First-principles data

At the r2SCAN level, the (11-22) surface of Ti10In3Sb3 (space group P-62m) shows a surface energy γ of 1.50 J/m^2.

According to r2SCAN+rVV10, the (40-1) facet of ThTa2O7 (space group C2/m) has a surface energy γ of 1.18 J/m^2.

According to r2SCAN+rVV10, the (10-13) facet of SrGaGe (space group P63/mmc) has a surface energy γ of 0.83 J/m^2.

At the r2SCAN level, the (01-12) facet of NaAgGa2O4 (space group P-3m1) shows a surface energy γ of 0.78 J/m^2.

At the r2SCAN+rVV10 level, the (010) facet of Sr2Al6O11 (space group Pnnm) shows a surface energy γ of 1.77 J/m^2.

At the r2SCAN+rVV10 level, the (110) facet of hafnium diantimonide (space group P4/nmm) shows a surface energy γ of 0.82 J/m^2.

According to r2SCAN+rVV10, the (111) facet of caesium tungstate (space group Pnma) has a surface energy γ of 0.34 J/m^2.

According to r2SCAN+rVV10, the (001) facet of RbScF4 (space group Pmmn) (remark: perhaps lowered by a distortion) has a surface energy γ of 0.45 J/m^2.

At the r2SCAN+rVV10 level, the (010) facet of Hf2CuGa3 (space group Cm) shows a surface energy γ of 1.97 J/m^2.

According to r2SCAN+U, the (010) facet of pseudobrookite iron(III) titanate has a surface energy γ of 1.00 J/m^2.

At the r2SCAN level, the (111) surface of CaAgGa6 (space group P4/mmm) shows a surface energy γ of 0.77 J/m^2.

At the r2SCAN+rVV10 level, the (010) surface of Ba4N2Cl5 (space group Immm) shows a surface energy γ of 0.38 J/m^2.